Calculated properties

RPBE//r2SCAN+rVV10 predicts that the reaction O-H* + ZnCl2 → O-ZnCl* + HCl (first ligand exchange) on β-phase Ga2O3(010) surface after hydroxylation, with areal densities of 5.8 nm⁻² for terminal OH and 5.8 nm⁻² for bridging OH (surface cell area 1.37 nm²) (remark: r2SCAN+rVV10 missed its lab check on barriers; a higher saddle may lie on the way; a lower path may exist; the saddle covers only a later part of the step) has an E_a from the adsorbed state of 1.55 eV.
r2SCAN+rVV10 gives the point defect Pd_As in monoclinic arsenic triselenide (space group P2_1/c) (4e Wyckoff site, 3 Se neighbours, mean distance 2.42 Å) a nearest-neighbour distance d_NN of Pd (neighbour: Se), charge +1 of 2.46 Å, a displacement of Pd from the lattice site in charge state +1 of 0.54 Å, a nearest-neighbour distance d_NN of Pd (neighbour: Se), charge 0 of 2.48 Å, a displacement of Pd from the lattice site in charge state 0 of 0.46 Å, a nearest-neighbour distance d_NN of Pd (neighbour: Se), charge -3 of 2.41 Å and a displacement of Pd from the lattice site in charge state -3 of 1.25 Å.